crystal, case, method, "closest beryllium–tellurium distance, charge state -2 [angstrom]", "Δr(Be) from the lattice site, q = -2 [angstrom]"
2H-molybdenum(IV) telluride, Be replacing Mo, r2SCAN+rVV10, 2.53, 1.32